Calculated properties

| compound | case | theory | remark | result |
|---|---|---|---|---|
| decomposition of surface-bound SiH(CH$_3$)$_3$ to surface-bound Si(CH$_3$)$_3$ and hydrogen adatom on Ni(111) | - | optB88-vdW//rev-vdW-DF2 | the same calculation in rev-vdW-DF2 missed its lab check; the path may rise further; it probably has a faster way to split; only an estimate, as no saddle converged | activation barrier relative to the adsorbed reactant 0.31 eV; TS energy vs. gas-phase reactant -0.23 eV |
| reaction ZrCp2Cl* → ZrCp2* + Cl* on Si-terminated ZrSi2(021) (axes c < a < b) | - | rev-vdW-DF2 | this method missed its lab check | activation barrier relative to the adsorbed reactant 0.71 eV |
| Cl loss from MoCl$_5$* to give MoCl$_4$* and Cl* on the Si-terminated (112) facet of tetragonal-phase MoSi$_2$ already covered by 4.8 Cl adatoms per nm² | 1.24 nm² cell | RPBE//rev-vdW-DF2 | the surface itself rearranges; the layer rearranges into a higher form than its reference, and a lower one may exist; it may split as it lands; the reactant is unbound in this method, so this means little | activation barrier relative to the adsorbed reactant 0.50 eV |
| reaction Al(acac)(CH3)* → Al(CH3)* + acac* on Al/Cu-terminated θ-CuAl2(101) | acac: acetylacetonate | optB88-vdW//rev-vdW-DF2 | the same calculation in rev-vdW-DF2 missed its lab check; a much lower path may exist; DFT didn't follow the whole path | activation barrier relative to the adsorbed reactant 1.50 eV |
| reaction (Cp)* → cyclo[CCHCHCHCH]* + H* on Mo/N-terminated β-Mo2N(001) | - | RPBE//rev-vdW-DF2 | - | activation barrier relative to the adsorbed reactant 0.61 eV |
| aluminum–ligand bond scission Al(N(CH$_3$)$_2$)F$_2$* → AlF$_2$* + N(CH$_3$)$_2$* on Al/Ru-terminated RuAl(110) | - | rev-vdW-DF2 | this method missed its lab check | activation barrier relative to the adsorbed reactant 0.58 eV; TS energy vs. gas-phase reactant -1.75 eV |
| reaction Rh(acac)(cod)* → Rh(acac)* + cod* on Rh(111) precovered with 5.7 NH per nm² | 1.57 nm² cell, acac: acetylacetonate, cod: 1,5-cyclooctadiene | RPBE//rev-vdW-DF2 | only an estimate, as no saddle converged; the reactant is unbound in this method, so this means little | activation barrier relative to the adsorbed reactant 2.42 eV |
| reaction Ir(acac)(CO)* → Ir(CO)* + acac* on Si-terminated IrSi(011) (axes b < a < c) | acac: acetylacetonate | optB88-vdW//rev-vdW-DF2 | the same calculation in rev-vdW-DF2 missed its lab check; DFT didn't follow the whole path | activation barrier relative to the adsorbed reactant 0.19 eV |
| SiH$_2$I$_2$* dissociating to SiHI$_2$* + H* on Co/Si-terminated CoSi(100) at 1.3 iPr-amd/nm² | 1.56 nm² cell, iPr-amd: N,N'-diisopropylacetamidinate | r2SCAN+rVV10//rev-vdW-DF2 | the same calculation in rev-vdW-DF2 missed its lab check on clean surfaces' barriers; the slab's lower magnetic state isn't used | activation barrier relative to the adsorbed reactant 0.22 eV; TS energy vs. gas-phase reactant -2.16 eV |
| AlI$_3$* → AlI$_2$* + I* on Br-precovered Al/Sc-terminated Al$_3$Sc(111) (7.7 Br/nm²) | 1.16 nm² cell | r2SCAN+rVV10//rev-vdW-DF2 | the same calculation in rev-vdW-DF2 missed its lab check on clean surfaces' barriers | activation barrier relative to the adsorbed reactant 1.75 eV; TS energy vs. gas-phase reactant 1.00 eV |
| the reaction CH3OH* → CH3* + OH* on Ru(0001) precovered with 5.9 O per nm² | 1.02 nm² cell | rev-vdW-DF2 | this method missed its lab check on clean surfaces' barriers | activation barrier relative to the adsorbed reactant 1.95 eV; reverse barrier referenced to the products adsorbed separately 1.93 eV; TS energy vs. gas-phase reactant 0.92 eV; change in apparent activation energy relative to the clean surface, both measured from the gas phase -0.01 eV |
| the reaction Si2H6* → 2 SiH3* on Si-terminated Mo3Si(110) precovered with 7.4 Br per nm² | 1.35 nm² cell | r2SCAN+rVV10//rev-vdW-DF2 | the same calculation in rev-vdW-DF2 missed its lab check on clean surfaces' barriers; the saddle has no imaginary mode on a rigid slab; the layer rearranges into a higher form than its reference, and a lower one may exist; the saddle is mainly another motion than the bond's breaking | activation barrier relative to the adsorbed reactant 3.36 eV; TS energy vs. gas-phase reactant 3.05 eV |
| reaction acac* → CH3C(O)CHC(CH2)O* + H* on Al/Cu-terminated η2-CuAl(001) (axes b < c < a) | acac: acetylacetonate | optB88-vdW//rev-vdW-DF2 | the same calculation in rev-vdW-DF2 missed its lab check | activation barrier relative to the adsorbed reactant 0.71 eV |
| splitting of chemisorbed CH$_2$CHCHCH$_2$ into adsorbed CH$_2$CHCHCH and a hydrogen adatom on Al-terminated Ni$_2$Al$_3$(10-11) | - | optB88-vdW//rev-vdW-DF2 | the same calculation in rev-vdW-DF2 missed its lab check | activation barrier relative to the adsorbed reactant 1.82 eV; TS energy vs. gas-phase reactant -0.79 eV |
| Ir(CO)$_2$(a) → Ir(CO)(a) + CO(a) on the iridium (100) surface | - | rev-vdW-DF2 | this method missed its lab check; DFT didn't follow the whole path | activation barrier relative to the adsorbed reactant 0.08 eV |
| elementary step N$_2$O* → N$_2$* + O* on CH$_2$CHCH$_2$-covered Mo(110) with 2.7 preadsorbed CH$_2$CHCH$_2$ per nm² | 1.12 nm² cell | optB88-vdW//rev-vdW-DF2 | the same calculation in rev-vdW-DF2 missed its lab check on clean surfaces' barriers; an adsorbed state may be short-lived; it may split as it lands | activation barrier relative to the adsorbed reactant 0.00 eV |
| decomposition of surface-bound CHCCHCHCHO to surface-bound CHCCHCHCO and hydrogen adatom on Pt(111) | - | RPBE//rev-vdW-DF2 | - | activation barrier relative to the adsorbed reactant 0.34 eV; TS energy vs. gas-phase reactant -1.09 eV |
| reaction AlI3* → AlI2* + I* on Al-terminated γ-TiAl(110) precovered with 4.4 N(CH3)2 per nm² | 1.37 nm² cell | RPBE//rev-vdW-DF2 | the surface itself rearranges; the layer rearranges into a higher form than its reference, and a lower one may exist; the saddle has no imaginary mode on a rigid slab; the reactant is unbound in this method, so this means little | activation barrier relative to the adsorbed reactant 1.73 eV |
| SiI$_2$(CH$_3$)$_2$(a) → SiI$_2$CH$_3$(a) + CH$_3$(a) on the copper (111) surface | - | r2SCAN+rVV10//rev-vdW-DF2 | the same calculation in rev-vdW-DF2 missed its lab check; the path may rise further; only an estimate, as no saddle converged; further bonds break past the saddle; the top lies below the separated reactants or products | activation barrier relative to the adsorbed reactant 0.30 eV; TS energy vs. gas-phase reactant -0.69 eV |
| the reaction HfH(Cp)* → Hf(Cp)* + H* on Hf/N-terminated HfN(100) | - | rev-vdW-DF2 | this method missed its lab check | activation barrier relative to the adsorbed reactant 1.24 eV |
| the reaction SiH3CH3* → CH3* + SiH3* on Ni/Si-terminated NiSi(010) (axes b < a < c) | - | rev-vdW-DF2 | this method missed its lab check | activation barrier relative to the adsorbed reactant 0.93 eV; TS energy vs. gas-phase reactant 0.04 eV |
| the reaction NiCl2* → NiCl* + Cl* on Ni-terminated δ-Ni2Si(100) (axes b < a < c) precovered with 5.7 I per nm² | 1.05 nm² cell | rev-vdW-DF2 | this method missed its lab check on clean surfaces' barriers; it may split as it lands; the barrier may be too low, as DFT didn't follow the whole path | activation barrier relative to the adsorbed reactant 0.89 eV |
| SiHCl$_3$* scission to SiHCl$_2$* + Cl* on Si-terminated PtSi (011) (axis convention b < a < c) precovered by 5.1 F nm⁻² | 1.58 nm² cell | r2SCAN+rVV10//rev-vdW-DF2 | the same calculation in rev-vdW-DF2 missed its lab check on clean surfaces' barriers | activation barrier relative to the adsorbed reactant 1.80 eV; TS energy vs. gas-phase reactant 1.37 eV |
| reaction Ti(CH3)2(Cp)* → Ti(CH3)2* + (Cp)* on N/Ti-terminated TiN(100) | - | rev-vdW-DF2 | this method missed its lab check; the saddle has no imaginary mode on a rigid slab | activation barrier relative to the adsorbed reactant 1.69 eV |
| surface reaction SiBr$_3$CH$_3$_ads → SiBr$_2$CH$_3$_ads + Br_ads on C54-type TiSi$_2$(131) terminated by both Si and Ti atoms (axis convention a < b < c) | - | r2SCAN+rVV10//rev-vdW-DF2 | the same calculation in rev-vdW-DF2 missed its lab check | activation barrier relative to the adsorbed reactant 0.15 eV; TS energy vs. gas-phase reactant -1.03 eV |
| NiCl$_2$* → NiCl* + Cl* elementary reaction on Si-terminated NiSi$_2$ ((111) facet) with an Cl precoverage of 8.7 per nm² | 1.15 nm² cell | RPBE//rev-vdW-DF2 | the surface itself rearranges; the saddle has no imaginary mode on a rigid slab; the reactant is unbound in this method, so this means little | activation barrier relative to the adsorbed reactant 0.52 eV |
| splitting of chemisorbed SiHI$_3$ into adsorbed SiI$_3$ and a hydrogen adatom on Si-terminated Mo$_5$Si$_3$(110) | - | rev-vdW-DF2 | this method missed its lab check; it probably has a faster way to split; DFT didn't follow the whole path | activation barrier relative to the adsorbed reactant 0.35 eV; TS energy vs. gas-phase reactant -0.53 eV |
| the reaction SiCl2CH3* → CH3* + SiCl2* on Si-terminated HfSi(210) (axes b < c < a) | - | optB88-vdW//rev-vdW-DF2 | the same calculation in rev-vdW-DF2 missed its lab check | activation barrier relative to the adsorbed reactant 1.35 eV |
| elementary step Ti(CH$_3$)$_2$* → Ti(CH$_3$)* + CH$_3$* on Ti$_5$Si$_3$(0001) with mixed Si/Ti termination | - | r2SCAN+rVV10//rev-vdW-DF2 | the same calculation in rev-vdW-DF2 missed its lab check; run without spin, with rev-vdW-DF2's change with spin added; the program warned about an electronic state | activation barrier relative to the adsorbed reactant 0.70 eV |